Calculated properties

With HSE06 hybrid DFT, we obtain for Al on B's site next to B on N's site in h-BN (P63/mmc) (at the measured lattice, charge -1, spin 1/2, about Cs symmetry, nucleus: B with 3 N at 1.53 to 1.59 Å and 1 B at 1.82 Å, 1.82 Å from the atom with the most spin) a ¹¹B quadrupolar coupling constant CQ of 0.69 MHz, an electric field gradient asymmetry parameter of 0.25, an atomic spin population (Voronoi partitioning) of 0.005 electrons, a PAW-sphere s spin population of the atom of -0.003 electrons and a p-orbital spin population in the atom's PAW sphere of -0.006 electrons.